Computed values

reaction H2* → 2 H* on Ru(0001) precovered with 1.9 PhEt per nm², 1.59 nm² cell, PhEt: ethylbenzene / rev-vdW-DF2 / TS bond distance of the cleaving H–H bond: 1.06 Å / ν‡ (magnitude of the imaginary frequency, fixed slab): 494 cm-1 / Q_ads^TS (Bader, net): -0.14 e / zero-point vibrational energy correction to the forward reaction barrier: -0.04 eV
formation of HCl* and H* from H2* and Cl* on the Si-terminated PtSi (011) facet in the b < a < c cell setting / rev-vdW-DF2 / TS bond distance of the cleaving H–H bond: 1.11 Å / d(H–Cl) at the transition state for the incipient bond: 1.52 Å / ν‡ (magnitude of the imaginary frequency, fixed slab): 745 cm-1 / Q_ads^TS (Bader, net): -0.64 e / zero-point vibrational energy correction to the forward reaction barrier: 0.00 eV